formula, symmetry, method, mean Ta-site bond distance (CN = 10) [Å]
MoTaTiSi6, P2, DFT-r2SCAN, 2.673